Calculated properties

compound	space group	theory	energy relative to the R-3m order [meV/atom]
TiNbC2	Fd-3m	PET-OMat-S (machine-learned potential)	0.016